When the reaction H2S(g) → SH* + H* (dissociative adsorption) at neighbouring atoms of two dimers in one row (bare Si and bare Si) on clean Si(001)-2×1 (2.36 nm² cell) is calculated with rev-vdW-DF2//r2SCAN+rVV10 (remark: not checked against measurements), the ΔE_ads before reaction (negative if bound) is -0.92 eV. We ran PBEsol on r2SCAN geometries on Os in solid solution in tantalum carbide [Fm-3m] (rich limits set by the pure elements or spontaneous vacancies, ignoring other compounds) (remark: not checked against measurements) and found that its Q_int (equilibrium, Ta-rich, from the most stable site) is 8.59 eV and its Q_int (equilibrium, C-rich, from the most stable site) is 9.02 eV. We ran RPBE ΔSCF on r2SCAN+rVV10 geometries on an I atom (bonded to Ti, and to 2 Mo of the surface; one of 2 alike) of intact adsorbed TiI4 on bare Mo(110) (coverage 0.89 per nm²) (remark: not checked against measurements; partly dissociated, with a bond stretched by over 18%; at best metastable, as a reacted form is lower) and found that its core-level I 3d5/2 binding-energy shift (relative to I bonded to Ti in gaseous titanium tetraiodide, after adding the adsorbate-free surface's work function) is -1.38 eV. We ran r2SCAN+rVV10 on a lone Mg adatom at a B-type step edge on the Mg(0001) surface (remark: this method missed its lab check on barriers) and found that its activation energy for adatom hopping on the upper terrace is 0.011 eV, its Ea for hopping along the step foot is 0.148 eV, its step-edge crossing barrier for a downward hop, referenced to the adatom at the upper edge is 0.131 eV, its ΔEES for the hopping mechanism, ETS(descent) − ETS(terrace) is 0.119 eV, its step-edge exchange barrier for downward transport, referenced to the adatom at the upper edge is 0.004 eV and its excess energy of the exchange-descent transition state over the terrace-diffusion transition state is -0.007 eV. When the reaction Ta-N-H* + AlMe3 → Ta-N-AlMe2* + CH4 (next cycle's ligand exchange; following N-H* + TaCl5 → N-TaCl4* + HCl and then N-TaCl4* + NH3 → N-TaCl3(NH2)* + HCl and then N-TaCl3(NH2)* + NH3 → N-TaCl2(NH2)2* + HCl and then N-TaCl2(NH2)2* + NH3 → N-TaCl(NH2)3* + HCl and then N-TaCl(NH2)3* + NH3 → N-Ta(NH2)4* + HCl; the grafted Ta is bonded to one NH of the surface) on β-Si3N4(0001) with 6.0 NH2 and 6.0 NH per nm² (1.50 nm² cell) is calculated with transition-state theory on HSE06-D3(BJ)//r2SCAN+rVV10 (remark: r2SCAN+rVV10 missed its lab check on barriers; this method's largest rise lies between other states), the common logarithm of the barrier-crossing rate constant in s⁻¹, starting from an intermediate, T = 100 °C is -1.4, the common logarithm of the barrier-crossing rate constant in s⁻¹, starting from an intermediate, T = 200 °C is 1.7, the common logarithm of the barrier-crossing rate constant in s⁻¹, starting from an intermediate, T = 300 °C is 3.7 and the common logarithm of the barrier-crossing rate constant in s⁻¹, starting from an intermediate, T = 400 °C is 5.1. When a C atom (in C3H5O2; bonded to 2 H and 2 C) of reacted EtCOOH (split into C3H5O2 (on Zr) and H (on O)) on bare monoclinic-phase ZrO2 (-111) substrate (coverage 0.75 per nm²) is calculated with r2SCAN ΔSCF on r2SCAN+rVV10 geometries (remark: its lab check passed, but had no case like this; other products may be lower), the C 1s core-level binding energy (CLBE, from the surface's pre-adsorption vacuum level, aligned to one measured peak) is 290.34 eV. When the C_Ge–N_Ge center in diamond-cubic germanium [Fd-3m] (net spin 0 μB at charge -1 and 1 μB at charge -2, in a metastable form at charge -1) is calculated with HSE06 + one-dimensional multiphonon theory (remark: it has rearranged away from the named sites; one charge is never the lowest (negative U); depends on the cell's size; other routes probably dominate; such values missed their lab check badly, and real capture can be far faster), the direct non-radiative multiphonon capture cross-section for electrons at 300 K, defect initially in charge state -1 is 7.8e-18 cm², the direct non-radiative multiphonon capture cross-section for electrons at 150 K, defect initially in charge state -1 is 8.8e-20 cm², the direct non-radiative multiphonon capture cross-section for electrons at 450 K, defect initially in charge state -1 is 4.4e-17 cm², the Cn (300 K, direct multiphonon capture, defect charge q = -1 before capture) is 2e-10 cm³/s and the local Arrhenius activation energy of the electron-capture cross-section σn at about 300 K, trap charge -1 before capture is 0.13 eV. We ran r2SCAN+rVV10//rev-vdW-DF2 on the decomposition of chemisorbed or physisorbed AlH(CH3)2F to surface-bound Al(CH3)2F and H on Al/Ru-terminated RuAl(110) (remark: this method puts whole depositions too far uphill; the slab's lower magnetic state isn't used) and found that its energy of reaction with all species adsorbed separately is -0.68 eV. When boundary diffusion of Zr in hcp Ru along the (10-11)[1-210] symmetric tilt boundary is calculated with r2SCAN (remark: this method missed its lab check), the activation energy for diffusion along [1-210] (including any defect formation energy) is 3.71 eV, the activation energy for diffusion along [10-1-2] (including any defect formation energy) is 4.58 eV, the activation energy difference relative to bulk diffusion, along the easiest direction is -1.04 eV and the activation energy in the easiest direction minus the bulk value, plus the segregation energy is -1.63 eV. We ran HSE06 on the Al_In–Mo_In center in cubic indium(III) oxide (charge +2, spin 1/2, on the In site with 6 O at a mean 2.18 Å and the In site with 6 O at a mean 2.19 Å, about C1 symmetry, nucleus: O with 1 Mo at 1.94 Å and 3 In at 2.28 to 2.38 Å, 1.94 Å from the atom with the most spin) and found that its a_iso(¹⁷O) is -1.78 MHz, its anisotropic ¹⁷O hyperfine coupling constant b (A∥ = a + 2b) is -7.61 MHz, its electric quadrupole interaction constant eQV_zz/h of O-17 is 2.43 MHz, its EFG asymmetry parameter η is 0.28, its integrated spin magnetization in the atom's Voronoi volume is 0.047 electrons and its p contribution to the site's PAW-sphere spin magnetisation is 0.020 electrons. We ran r2SCAN with a full core hole on an O atom (neighbours Ga at 1.78 Å (which has 4 O), In at 1.98 Å (4 O); 3.89 Å from the defect) at an O vacancy (charge +2; the missing O was bonded to 3 In and 1 Zn; nearest metals In at 2.2 Å, In at 2.4 Å, In at 2.8 Å, In at 3.3 Å and Zn at 3.5 Å) in low-density amorphous InGaZnO4 (5.53 g/cm³) (1 eV broadening, energy scale calibrated to ZnO's measured peak) (remark: such values missed their lab check; a learned potential made the glass; includes a lasting rearrangement of the glass) and found that its onset energy of the oxygen K-edge NEXAFS spectrum at the 0.25 Mb level is 530.36 eV, its O K-edge XAS intensity-weighted average energy (IWAE, 528–548 eV) is 538.26 eV, its position of the 1st of 3 absorption peaks at the O K edge is 533.1 eV, its position of the 2nd of 3 oxygen K-edge absorption peaks is 535.4 eV and its O K-edge XAS peak energy E_peak (3rd of 3) is 542.6 eV. When an O atom (neighbours Ga at 1.87 Å (which has 4 O), Zn at 2.00 Å (4 O), Zn at 2.07 Å (4 O), Zn at 2.15 Å (4 O); 3.15 Å from the defect) at an O vacancy (charge +2; the missing O was bonded to 1 In, 1 Ga and 2 Zn; nearest metals Zn at 2.6 Å, In at 2.6 Å, Ga at 2.7 Å, Zn at 2.8 Å and Ga at 3.2 Å) in In-Ga-Zn oxide (amorphous, 1:1:4 metal atomic ratio) is calculated with LAK on r2SCAN geometries (remark: such values missed their lab check; a learned potential made the glass), the ¹⁷O quadrupolar coupling constant C_Q is -2.57 MHz and the EFG asymmetry parameter η is 0.42. We ran TASK on r2SCAN geometries on Si (Fd-3m) with Cd on 3.12% of the Si sites (1.5×10²¹ cm⁻³) (periodic array of neutral dopants, at the undoped r2SCAN lattice, no spin-orbit coupling) (remark: not checked against measurements; its carriers are neither clearly free nor bound; the valence band edge is ill-defined) and found that its valence band edge shift due to doping (lowest split component) is -0.734 eV, its share of the valence-band-edge spectral weight in the lowest split level is 30 %, its doping-induced shift of the second-lowest VBM-derived level is 0.622 eV and its spectral weight of the second-lowest VBM-derived level is 65 %. We ran r2SCAN+rVV10 on the ligand transfer Cl* + Zn(C2H5)2 → C2H5* + ZnCl(C2H5), which hands C2H5 to a top Mg atom (originally bonded to 5 Cl) on MgCl2(10-14) surface (1.56 nm² cell) (remark: this method missed its lab check on barriers; a lower path may exist; the saddle may be that of another motion) and found that its activation energy from the adsorbed state is 1.65 eV, its ETS − E_separated reactants is 0.91 eV and its reverse barrier from the adsorbed products is 0.38 eV. We ran r2SCAN ΔSCF on a Zn atom (neighbours O at 1.88, 1.89 and 1.95 Å; nearest metal Ga at 2.95 Å; 2.3 Å from the defect) at an O vacancy (charge +2; the missing O was bonded to 1 Ga and 3 Zn; nearest metals Zn at 2.2 Å, Zn at 2.3 Å, Zn at 2.3 Å, Ga at 2.7 Å and Zn at 3.2 Å) in In-Ga-Zn oxide (amorphous, 1:1:2 metal atomic ratio) (remark: not checked against measurements; a learned potential made the glass; without the cell's charged background, about 0.2 eV higher per unit of positive charge) and found that its zinc 2p core-level binding energy minus its mean value in the film without defects is 0.93 eV. We ran HSE06-D3(BJ) on r2SCAN+rVV10 geometries on a single fluorine atom on a suspended single-layer 1H-WS2 membrane with one sulfur atom missing from its upper side (where it lands from below) and found that its total spin moment Ms is 1 μB, its largest antiparallel local magnetic moment (magnitude, within the PAW sphere) is 0.12 μB, its maximum atomic magnetic moment, absolute value integrated over the PAW sphere is 0.45 μB and its computed occupied–unoccupied gap at the Brillouin-zone centre (80-atom periodic sheet) is 1.01 eV.